First-principles data

Crystal	Symmetry	Method	Result
Fe-Ir compound FeIr5	Cmmm	LDA	net moment 0.00 μB/atom
Pb2Si	Imma	GGA-PBEsol	calculated band gap 0.00 eV